Calculations on ZrRhSb (F-43m) with QSGW yield a calculated band gap of 1.58 eV.
With HISS, we obtain for titanium(IV) oxide-B (+1% uniaxial strain parallel to [001]) a calculated band gap of 5.12 eV. Experiment gives TiO2 (TiO2 (B), C2/m) a band gap of 3.0 eV (n-type).
Calculations on Ba2Cu2O3 (C2/m) with RS-DDH yield a calculated band gap of 4.22 eV.
Calculations on Hf2MnIr (Fm-3m) with WC yield a calculated band gap of 0.00 eV.
With r2SCAN+D3(BJ)-ATM, we obtain for Sn6SiO8 (F-43m) (+2.25% shear, axes [110] and [001]) a calculated band gap of 1.93 eV.
With HSE06, we obtain for Fr2CuAgTiTe4 (C222) a calculated band gap of 1.73 eV.
Calculations on barium hexafluorostannate (R-3m) (lattice fixed to that of BaIrF6) with HSE06 yield a calculated band gap of 7.66 eV.
With HSE06, we obtain for kesterite Cu2ZnSnSe4 (I-4) (+4.5% shear strain between [110] and [001]) a calculated band gap of 0.83 eV. When unstrained Cu2ZnSnSe4 (kesterite, I-4) is measured, the band gap is 1.05 eV (300 K, direct).
Calculations on PtCdF6 (R-3) with revM11 yield a calculated band gap of 10.54 eV.
Calculations on Fr2CuAgTiS4 (C222) (+2% strain along the [010] axis, no transverse cell relaxation) with TPSS yield a calculated band gap of 1.61 eV.
Calculations on columbium (-0.75% uniaxial strain parallel to [001]) with HSE03+SOC yield a calculated band gap of 0.00 eV. Experiment gives unstrained Nb (Im-3m) a band gap of 0 eV (a metal, no gap).
With r2SCAN0+SOC, we obtain for Cd2HgMgS4 (Pmm2) a calculated band gap of 2.90 eV.
With LDA, we obtain for Zn5Cu4 (I4/mmm) (at 12 gigapascals) a calculated band gap of 0.00 eV.
Calculations on Sr2SiF8 (C2/m) (+3% uniaxial strain along [001], other dimensions held) with r2SCANh yield a calculated band gap of 8.50 eV.
Calculations on RbScC2O6 (R-3) with HSE06 yield a calculated band gap of 5.55 eV.
Calculations on B3 beryllium monosulfide (+2% uniaxial strain parallel to [110]) with WC yield a calculated band gap of 2.84 eV. In experiments on unstrained BeS (F-43m), the band gap is 5.5 eV.
Calculations on Sr2K2NiO2Te2 (I4/mmm) with rev-vdW-DF2+SOC (remark: not the ground state) yield a calculated band gap of 0.00 eV.
With HSE06, we obtain for ScSbO4 (Cmmm) (-1% biaxial strain in the (010) plane) a calculated band gap of 3.61 eV.
Calculations on Bi4SSe5 (C2/m) with HSE06 yield a calculated band gap of 0.56 eV.
With mBEEF, we obtain for SrGeV2O8 (C2/m) a calculated band gap of 3.32 eV.
Calculations on Mn2FeGe (F-43m) with PBEsol+DMFT yield a calculated band gap of 0.00 eV.
With HSE06, we obtain for ScCuSTe (C2/m) a calculated band gap of 0.92 eV.
With HSE06, we obtain for V9Ti2Re (Cmmm) (+2% biaxial strain in the (010) plane) a calculated band gap of 0.00 eV.
Calculations on FrNa2AsS4 (I-42m) (biaxial ε_∥ = +2.25%, (100) plane) with HSE06 yield a calculated band gap of 3.29 eV.
With PBEsol, we obtain for Rb4Pd2AsP3 (Pm) a calculated band gap of 0.91 eV.
Calculations on Sc3InN4 (I4/mmm) with DD-RSH-CAM yield a calculated band gap of 1.71 eV.
With HSE06, we obtain for ZnCd2Al2Se6 (P1) a calculated band gap of 2.50 eV.
Calculations on cinnabar-type mercury oxide with r2SCAN+rVV10 yield a calculated band gap of 1.60 eV. In experiments on HgO (Pnma), the band gap is 2.21 eV (300 K).
With vdW-DF, we obtain for RuIn3 (P4_2/mnm) a calculated band gap of 0.30 eV.
With PBEsol+U, we obtain for ZnAlPS (R3m) a calculated band gap of 2.09 eV.
Calculations on Ca2YS3 (P-3m1) (+1.5% uniaxial strain parallel to [0001]) with HSE06 yield a calculated band gap of 0.00 eV.
With HSE06, we obtain for AgYAl4 (Immm) a calculated band gap of 0.00 eV.